Calculated properties

ordered Mg0.25Zn1.75SO (space group Cm); r2SCAN; electron effective mass: 0.21 mₑ
RuCuTi2 (space group Fm-3m); optB88-vdW (remark: without LO-TO splitting); maximum zone-center phonon frequency (no LO-TO splitting): 253 1/cm
CaLaS2 (space group R-3m); OFR2; formation energy: -2.28 eV atom⁻¹
Hf2TiInC (space group P4/mmm); PET-OMat-S (machine-learned potential); C44: 75.37 GPa; Poisson's ratio (Voigt–Reuss–Hill average): 0.270; longitudinal sound speed in the polycrystalline material: 4.916 km/s; polycrystalline transverse sound velocity: 2.760 km/s; Debye temperature from elastic constants: 352.9 K
BiScO3 (space group R3c), on the lattice of BiGaO3; rSCAN; calculated direct band gap: 3.499 eV
ordered Sn0.25Si0.25Ge0.5 (space group R3m), +3% biaxial strain in the (0001) plane; GFN1-xTB (tight binding); elastic strain energy: 15.84 meV atom⁻¹; average of the two in-plane principal stresses (tension taken as positive): 3.170 GPa
SrNbNO2 (space group P4mm); PBEsol; C33: 85.14 GPa; C44: 70.92 GPa; Poisson's ratio (Voigt–Reuss–Hill average): 0.262; longitudinal sound speed in the polycrystalline material: 5.960 km/s; polycrystalline transverse sound velocity: 3.386 km/s; Debye temperature from elastic constants: 470.0 K
PtMoTe4 (space group P-6m2); LDA; bulk modulus B: 51 GPa
WAl3 (space group Pm-3m); PBEsol (remark: without LO-TO splitting); maximum zone-center phonon frequency (no LO-TO splitting): 351 1/cm
Hf2Ti2CN3 (space group Pmm2); OFR2; density of electronic states g(E) within roughly 0.2 eV on either side of the Fermi level: 0.365 states/eV per atom
K2RbYI6 (space group R3); PBEsol; static k value: 6.1
GaBP2 (space group R3m); r²SCAN+D4; directionally averaged hole effective mass (harmonic mean): 0.260 mₑ
In3Sn (space group Pm-3m); HSE06; mean Fermi speed: 13.21 10⁵ m/s
AuPbBi (space group P3m1); r2SCAN (remark: doubtful: it relaxed to a cell whose proportions differ from the given one's by over 8%); density of electronic states g(E) within roughly 0.2 eV on either side of the Fermi level: 0.342 states/eV per atom; mean Fermi speed: 7.684 10⁵ m/s
Ta2NbN3 (space group P-62c); OFR2; atomic volume: 11.4 A^3/atom
ordered ZnS0.75Se0.25 (space group P-4m2); HSE06; calculated direct band gap: 2.925 eV
anatase (TiO2), +1.5% shear strain between [001] and [100]; CHGNet 0.3.0 (machine-learned potential); elastic strain energy: 0.238 meV atom⁻¹; σ_shear: 0.485 GPa
ordered ZnSe0.25Te0.75 (space group R-3m); PBEsol (remark: without LO-TO splitting); maximum zone-center phonon frequency (no LO-TO splitting): 153 1/cm
Ba2AlTe4 (space group P21/m); LDA; density of electronic states g(E) within roughly 0.4 eV on either side of the Fermi level: 0.105 states/eV per atom
InB3N4 (space group P-43m); GFN1-xTB (tight binding); C44: 142.6 GPa; Poisson's ratio (Voigt–Reuss–Hill average): 0.287; Vickers hardness (empirical model): 18.66 GPa; longitudinal sound speed in the polycrystalline material: 8.971 km/s; polycrystalline transverse sound velocity: 4.901 km/s; Debye temperature from elastic constants: 806.9 K
Mg5ZnSe2Te4 (space group P3m1); HSE06; calculated direct band gap: 2.381 eV; directionally averaged hole effective mass (harmonic mean): 0.432 mₑ
BeHgZnS3 (space group Imm2), +1.5% biaxial strain in the (100) plane, other dimensions held; rMGGAC; calculated direct band gap: 2.136 eV
cubic BaNbO3; r2SCAN; density of electronic states g(E) within roughly 0.4 eV on either side of the Fermi level: 0.256 states/eV per atom
MgTaPt2 (space group P4/mmm); r2SCAN; polycrystalline transverse sound velocity: 2.447 km/s; Debye temperature from elastic constants: 323.1 K
Ta2MoPt (space group Fm-3m); SevenNet-l3i5 (machine-learned potential); atomic volume: 16.7 A^3/atom
Au3Si (space group Cmmm); LDA; formation energy: 0.13 eV atom⁻¹
Al4NPAs2 (space group I-4); r2SCAN; electron effective mass: 0.24 mₑ
Ca2GeTe2F2 (space group P-4m2); HSE06; calculated energy band gap: 1.37 eV
ordered Ga1.5Al1.5N2As (space group P3m1); r2SCAN; density of electronic states g(E) within roughly 0.4 eV on either side of the Fermi level: 0.104 states/eV per atom
SrCa2O3 (space group Immm); MACE-MPA-0+D3(BJ) (machine-learned potential); shear modulus (VRH average): 37.28 GPa; Hill-averaged Young's modulus: 98.03 GPa; Poisson's ratio (Voigt–Reuss–Hill average): 0.315; longitudinal sound speed in the polycrystalline material: 6.036 km/s; polycrystalline transverse sound velocity: 3.138 km/s; Debye temperature from elastic constants: 416.9 K
AgAuIn2Te4 (space group Fmm2); HSE06; calculated energy band gap: 1.66 eV
ScPtCuZn (space group F-43m); HSE06; formation energy: -0.72 eV atom⁻¹